DFT results

Compound  Space group  System  Theory  Result
CuZnOS  #156  -  MACE-MPA-0 (machine-learned potential)  second-order elastic constant C44 20.76 GPa; polycrystalline Poisson's ratio ν (Hill average) 0.351; polycrystalline longitudinal sound velocity 4.628 km/s; polycrystalline transverse sound velocity 2.217 km/s; Debye temperature from elastic constants 299.7 K
Rb₄IrO₄  #12  Va_Ir[0], 36 atoms per supercell  r2SCAN+rVV10  net spin magnetization integrated over the cell 11 μ_B; largest atomic spin magnetic moment 1.175 μ_B
CsNa₂TaSe₄  #121  -  GGA-PBEsol  second-order elastic constant C33 24.50 GPa; second-order elastic constant C44 4.61 GPa; max. Γ phonon freq. (computed cell) 272.5 cm^-1; polycrystalline Poisson's ratio ν (Hill average) 0.347; polycrystalline longitudinal sound velocity 2.535 km/s; polycrystalline transverse sound velocity 1.226 km/s
B20 NiSi  P213  -  PBEsol+DMFT  largest lasting magnetic moment of any d shell in the paramagnetic regime 0.026 μ_B; largest instantaneous d-electron local moment 0.963 μ_B
Ta2VRu5  Pbam  (100) surface, 5.3 Å film  PET-OMat-S (machine-learned potential)  specific surface energy 2.76 J m⁻²
VOF  Pnma  (001) surface, 10.3 Å film  GGA-PBEsol  magnetization M 0.67 μB/atom
ScTa₂VRu₄  #123  -  PET-OMat-S (machine-learned potential)  mixing enthalpy with respect to P4/mmm ScV₃Ru₄ and P4/mmm ScTa₃Ru₄ -0.284 meV atom⁻¹
CsLiCu₂Br₄  #23  -  HSE06 hybrid DFT  computed band-gap energy 3.76 eV